With r2SCAN ΔSCF on HSE06 geometries, we obtain for an O atom (bonded to 1 Si at 1.62 Å and 2 Hf at 2.06 to 2.34 Å; 4.0 Å from the defect's centre; 0.9 Å into the amorphous HfO2 from the interface) at an O vacancy with added H (charge +1; 1.2 Å into the amorphous HfO2 from the interface) in a stack of a-HfO2/a-SiO2 stack (remark: atoms' shifts narrowly missed their lab check; one small model of the interface) a core-level shift (CLS) of O 1s from its mean binding energy inside the pristine (defect-free) amorphous HfO2 of 1.25 eV.
Calculations on an O atom (bonded to 1 Ga at 1.87 Å and 2 In at 2.07 to 2.22 Å; 3.4 Å from the defect's centre; 3.1 Å into the amorphous In3GaZn2O8 from the interface) at an O vacancy with added 2 H (charge +2; 1.3 Å into the amorphous In3GaZn2O8 from the interface) in a stack of a-HfO2/a-In3GaZn2O8 stack with r2SCAN ΔSCF on HSE06 geometries (remark: atoms' shifts narrowly missed their lab check; one small model of the interface) yield an O 1s CLS vs. the same atom with the defect absent of 0.38 eV.